{"formula": "YScO₄", "sg": "Cm", "case": "at 3 GPa", "xc": "M06-SX", "computed band gap [eV]": 5.92}
{"formula": "ZrW3B4", "sg": "Pmm2", "xc": "HISS", "computed band gap [eV]": 0.00}
{"formula": "Hg₄Mg₂SeTe₅", "sg": "Cm", "xc": "HSE06 hybrid DFT", "computed band gap [eV]": 0.74}
{"formula": "In₂Se", "sg": "P3̄m1", "case": "on the lattice of In2Te", "xc": "HSEsol+SOC", "computed band gap [eV]": 0.00}
{"formula": "brownmillerite Sr2In2O5", "sg": "Ima2", "case": "+1.6% uniaxial strain along [100], other dimensions held", "xc": "SG4", "computed band gap [eV]": 0.94}
{"formula": "Rh₃Al₅", "sg": "P4mm", "case": "on the lattice of Ag3Al5", "xc": "DFT (PBEsol)", "computed band gap [eV]": 0.00}
{"formula": "Ca₆S₅Te", "sg": "C2/m", "xc": "HSE06 hybrid DFT", "computed band gap [eV]": 2.99}
{"formula": "MoAu₅", "sg": "Cmmm", "xc": "HSEsol", "remark": "not the ground state", "computed band gap [eV]": 0.00}